Simulation summary

Formula & Case & Method & Remark & Result \\
\hline
dissociation of adsorbed H$_2$O$_2$ into OOH* and H* on Rh(111) bearing 1.3 hexafluoroacetylacetonate per nm² & 1.57 nm² cell, hfac: hexafluoroacetylacetonate & harmonic transition-state theory on optB88-vdW//rev-vdW-DF2 & the same calculation in rev-vdW-DF2 missed its lab check on clean surfaces' barriers; an adsorbed state may be short-lived; only an estimate, as no saddle converged; may be too fast, as any rise to the separated fragments isn't counted; a reactant or product has no intact minimum & log10 of the forward rate constant in s⁻¹ (200 °C) 3.6; log10 of the forward rate constant in s⁻¹ (300 °C) 5.0; log10 of the forward rate constant in s⁻¹ (400 °C) 6.1 \\
the reaction NH3* → NH2* + H* on Mo(321) precovered with 6.3 I per nm² & 1.11 nm² cell & harmonic transition-state theory on optB88-vdW//rev-vdW-DF2 & the same calculation in rev-vdW-DF2 missed its lab check on clean surfaces' barriers; the barrier may be too high, as the path starts above the reactants' lowest state; the layer rearranges into a higher form than its reference, and a lower one may exist & log10 of the forward rate constant in s⁻¹ (200 °C) 0.9; log10 of the forward rate constant in s⁻¹ (300 °C) 2.8; log10 of the forward rate constant in s⁻¹ (400 °C) 4.2; log10 of the backward rate constant in s⁻¹ (300 °C, per site at unit coverages) -2.7 \\
surface reaction Ir(cyclo[C(CH$_2$CH$_2$)CHCHCHCH])_ads → Ir_ads + cyclo[C(CH$_2$CH$_2$)CHCHCHCH]_ads on Ir(100) & - & harmonic transition-state theory on r2SCAN+rVV10//rev-vdW-DF2 & the same calculation in rev-vdW-DF2 missed its lab check on barriers; an adsorbate's ring lies on the surface, and has nearly left its metal; the surface itself rearranges; the barrier may be far too high, as the path may not begin at the reactant's lowest pose; only an estimate, as no saddle converged & log10 of the forward rate constant in s⁻¹ (200 °C) 4.9; log10 of the forward rate constant in s⁻¹ (300 °C) 6.2; log10 of the forward rate constant in s⁻¹ (400 °C) 7.1 \\
the reaction Ni(iPr-amd)2* → Ni(iPr-amd)* + iPr-amd* on Al/Ni-terminated NiAl(110) precovered with 2.4 CH3 per nm² & 1.64 nm² cell, iPr-amd: N,N'-diisopropylacetamidinate & harmonic transition-state theory on optB88-vdW//rev-vdW-DF2 & the same calculation in rev-vdW-DF2 missed its lab check on clean surfaces' barriers; only an estimate, as no saddle converged; may be too fast, as any rise to the separated fragments isn't counted & log10 of the forward rate constant in s⁻¹ (200 °C) 7.3; log10 of the forward rate constant in s⁻¹ (300 °C) 8.3; log10 of the forward rate constant in s⁻¹ (400 °C) 9.0 \\
reaction CH$_3$OH* → CH$_3$* + OH* on Ru(0001) precovered with 1.3 PhEt per nm² & 1.59 nm² cell, PhEt: ethylbenzene & harmonic transition-state theory on r2SCAN+rVV10//rev-vdW-DF2 & the same calculation in rev-vdW-DF2 missed its lab check on clean surfaces' barriers; only an estimate, as no saddle converged & log10 of the forward rate constant in s⁻¹ (200 °C) 1.1; log10 of the forward rate constant in s⁻¹ (300 °C) 3.0; log10 of the forward rate constant in s⁻¹ (400 °C) 4.3; log10 of the backward rate constant in s⁻¹ (300 °C, per site at unit coverages) -5.9; log10 of the reaction probability per collision from the gas (300 °C, if the layer doesn't block it) -6.8 \\